r²SCAN gives orthorhombic In4S4TeSe in Imm2 (remark: without LO-TO splitting) a top zone-centre optical mode of 345 cm^-1. r²SCAN predicts that tetragonal Ga2SbS4 in I4/m (under biaxial strain of +0.8% in the (001) plane) (remark: without LO-TO splitting) has a top zone-centre optical mode of 393 cm^-1.